{"compound": "zinc-blende BN", "system": "boron vacancies, charge -3, defect conc. 1E20 cm-3, w/o free-carrier scattering", "method": "HSE06 (partly with r2SCAN force constants) + T-matrix and Boltzmann transport", "remark": "the same calculation in r2SCAN missed its lab check on dopants that give free carriers; the defect's scattering is probably a little low; a lower structure may have been missed; this charge state may not be the stable one", "mean phonon relaxation rate due to defect scattering at 3 THz [ns⁻¹]": 0.14, "mean phonon relaxation rate due to defect scattering at 4 THz [ns⁻¹]": 0.47, "mean phonon relaxation rate due to defect scattering at 6 THz [ns⁻¹]": 2.4, "mean phonon relaxation rate due to defect scattering at 8 THz [ns⁻¹]": 8.3, "mean phonon relaxation rate due to defect scattering at 12 THz [ns⁻¹]": 61, "mean phonon relaxation rate due to defect scattering at 16 THz [ns⁻¹]": 150}
{"compound": "zinc-blende AlAs", "system": "substitutional tin on the arsenic site (Sn_As), charge -1, defect conc. 1E20 cm-3, w/o free-carrier scattering", "method": "r2SCAN + T-matrix and Boltzmann transport", "remark": "this method missed its lab check on dopants that give free carriers; the defect's scattering is probably a little low", "mean phonon relaxation rate due to defect scattering at 0.5 THz [ns⁻¹]": 0.012, "mean phonon relaxation rate due to defect scattering at 1 THz [ns⁻¹]": 0.25, "mean phonon relaxation rate due to defect scattering at 1.5 THz [ns⁻¹]": 2.4, "mean phonon relaxation rate due to defect scattering at 2 THz [ns⁻¹]": 35, "mean phonon relaxation rate due to defect scattering at 3 THz [ns⁻¹]": 75, "mean phonon relaxation rate due to defect scattering at 4 THz [ns⁻¹]": 55}
{"compound": "corundum-type Ga₂O₃", "system": "substitutional antimony on the gallium site (Sb_Ga), charge +2, defect conc. 1E20 cm-3, w/o free-carrier scattering", "method": "PBEsol (partly with r2SCAN force constants) + T-matrix and Boltzmann transport", "remark": "the same calculation in r2SCAN missed its lab check on dopants that give free carriers; the defect's scattering is probably a little low", "mean phonon relaxation rate due to defect scattering at 1.5 THz [ns⁻¹]": 0.61, "mean phonon relaxation rate due to defect scattering at 2 THz [ns⁻¹]": 2.3, "mean phonon relaxation rate due to defect scattering at 3 THz [ns⁻¹]": 27, "mean phonon relaxation rate due to defect scattering at 4 THz [ns⁻¹]": 58, "mean phonon relaxation rate due to defect scattering at 6 THz [ns⁻¹]": 53, "mean phonon relaxation rate due to defect scattering at 8 THz [ns⁻¹]": 110}
{"compound": "rock-salt MgO", "system": "substitutional tin on the magnesium site (Sn_Mg), charge +2, defect conc. 1E20 cm-3, w/o free-carrier scattering", "method": "r2SCAN + T-matrix and Boltzmann transport", "remark": "this method missed its lab check on dopants that give free carriers; the defect's scattering is probably a little low", "mean phonon relaxation rate due to defect scattering at 2 THz [ns⁻¹]": 1.5, "mean phonon relaxation rate due to defect scattering at 3 THz [ns⁻¹]": 11, "mean phonon relaxation rate due to defect scattering at 4 THz [ns⁻¹]": 71, "mean phonon relaxation rate due to defect scattering at 6 THz [ns⁻¹]": 180, "mean phonon relaxation rate due to defect scattering at 8 THz [ns⁻¹]": 89, "mean phonon relaxation rate due to defect scattering at 12 THz [ns⁻¹]": 190}